First-principles data

Ga solute at the (10-11)[1-210] symmetrical tilt grain boundary in hcp Ru, segregation site: most open Ru, boundary area per solute atom = 0.66 nm² by DFT (r2SCAN) (remark: this method missed its lab check) => solute segregation energy, referenced to a substitutional site in bulk Ru (negative values favour segregation) -0.03 eV